DFT results

TiNb₂Ge₂ in #127 by a learned potential, Reuss's bound at 300 K, on a structure that the potential relaxed and DFT didn't → Reuss bulk modulus at 300 K by a learned potential 170.1 GPa
ZnIBr in #12 by r²SCAN → volume 38 Å³ per atom
AcGaO3 in Pm-3m by HSE06 → calculated band gap 4.9 eV
LiSc(SO₄)₂ in #81 by r²SCAN+rVV10 → magnetic moment 0.0 μB per atom